Al≡C3 in place of •Si≡C3 near the {0001} 4H-SiC–SiO2 interface, 0.8 Å deep in 4H-SiC, interface 1, Si-face (0001) 4H-SiC/SiO2 / TASK (remark: one site in one model; one charge is only metastable; the same calculation in HSE06 missed its lab check) / transition level above valence band of 4H-SiC (0/-1): 3.50 eV